First-principles data

Q: What does r²SCAN give for B6As [Cmcm]?
A: The shear elastic modulus is 181 GPa and the modulus of elasticity is 413 GPa.

Q: What does r²SCAN give for AgGaSiO5 [Pnnm, no. 58]?
A: The formation enthalpy is -1.70 eV per atom.